[r2SCAN+rVV10//rev-vdW-DF2] reaction RhCp(CO)2* → Rh(CO)2* + (Cp)* on Rh(111) precovered with 5.7 CO per nm², 1.57 nm² of surface per periodic cell (remark: the same calculation in rev-vdW-DF2 missed its lab check on clean surfaces' barriers; DFT didn't follow the whole path; the slab's lower magnetic state isn't used; the clean surface's value is doubtful): transition-state destabilization relative to the clean surface, both energies referenced to the gas (positive = less stable) = 0.00 eV
[optB88-vdW//rev-vdW-DF2] reaction Mo(CH2CHCH2)Cp(CO)2* → MoCp(CO)2* + CH2CHCH2* on Mo(321) precovered with 10.8 H per nm², 1.67 nm² of surface per periodic cell (remark: the same calculation in rev-vdW-DF2 missed its lab check on clean surfaces' barriers; the clean surface was searched harder than the layer; the clean surface's value is doubtful; it binds differently on the clean surface): transition-state destabilization relative to the clean surface, both energies referenced to the gas (positive = less stable) = 2.66 eV
[RPBE//rev-vdW-DF2] dissociation of adsorbed N₂O into adsorbed N₂ and O on the Ru(0001) surface precovered with 1.9 MeCp ligands per nm², 1.59 nm² of surface per periodic cell (remark: the clean surface's value is doubtful; the clean surface's cell may differ in width): transition-state destabilization relative to the clean surface, both energies referenced to the gas (positive = less stable) = 0.03 eV
[optB88-vdW//rev-vdW-DF2] the reaction HCOOH* → HCOO* + H* on Ir(211) precovered with 1.6 (EtCp) per nm², 1.82 nm² cell (remark: the same calculation in rev-vdW-DF2 missed its lab check on clean surfaces' barriers; the clean surface's cell may differ in width): transition-state destabilization relative to the clean surface, both energies referenced to the gas (positive = less stable) = -0.12 eV